First-principles data

At the HISS level, H_i in low-density a-InGaZnO₄ (ρ = 5.53 g/cm³) (168-atom cell, configuration 8, Fermi energy at the conduction band edge, ½H₂ reference) (remark: a learned potential made the glass; not checked against measurements) shows a formation energy at the most stable site (charge +1) of -0.82 eV and a formation energy at the most stable site (charge -1, counting only the hydride at -1) of 0.01 eV.